cubic indium oxide, Mn-for-In substitution, charge +1, spin 3/2, on the In site with 6 O at a mean 2.18 Å, about S6 symmetry, nucleus: In with 6 O at 2.12 to 2.28 Å, 3.31 Å from the atom with the most spin, mean of 6 alike by r2SCAN on HSE06 geometries (remark: the isotropic part lacks core polarization) → isotropic part of the ¹¹⁵In hyperfine interaction 37.1 MHz, anisotropic ¹¹⁵In hyperfine interaction constant b (A∥ = a + 2b) 1.58 MHz
IGZO (InGaZnO4) [P2/m], Tc-for-Ga substitution, Ga and Zn ordered in rows, charge +2, spin 1, about Cs symmetry, nucleus: In with 6 O at 2.15 to 2.31 Å, 3.67 Å from the atom with the most spin by r2SCAN on HSE06 geometries (remark: the isotropic part lacks core polarization) → isotropic part of the ¹¹⁵In hyperfine interaction 20.7 MHz, anisotropic ¹¹⁵In hyperfine interaction constant b (A∥ = a + 2b) 2.00 MHz